Formula & System & Functional & Remark & Stable charge state at the VBM of 4H-SiC [e] & q(E$_F$ = E$_C$), 4H-SiC [e] \\
\hline
C on Si's site with added H near the interface of SiO2 on the polar faces of 4H-SiC & 3.2 Å into the 4H-SiC from interface 1, the Si face, (0001), of 4H-SiC against SiO2 & TASK & one site in one model; shallow levels aren't counted; the passivant doesn't stay bonded at the defect & 1 & -1 \\